At the hybrid DFT (HSE06) level, N on O's site next to interstitial F in bixbyite In2O3 (Ia-3) (charge -1, spin 1/2, about C1 symmetry, nucleus: In with 5 O at 2.14 to 2.29 Å and 1 N at 2.18 Å, 2.18 Å from the atom with the most spin) (remark: a lower, rearranged state exists; the sign means little, as η is near 1) shows a ¹¹⁵In nuclear quadrupole coupling constant of 87.7 MHz and an asymmetry parameter η of 0.99.